the gas-phase insertion WH2Cp2 + SiF2 → WH(SiHF2)Cp2 by transition-state theory with Eckart tunneling on PBE0-D3(BJ)//ωB97X-D3(BJ) (remark: the same calculation in ωB97M-V missed its lab check on rates; may be far slower at low pressure) => log10 of the rate constant in cm³ molecule⁻¹ s⁻¹ (100 °C, high-pressure limit) -25.2, log10 of the rate constant in cm³ molecule⁻¹ s⁻¹ (200 °C, high-pressure limit) -23.0, log10 of the rate constant in cm³ molecule⁻¹ s⁻¹ (300 °C, high-pressure limit) -21.6, log10 of the rate constant in cm³ molecule⁻¹ s⁻¹ (400 °C, high-pressure limit) -20.5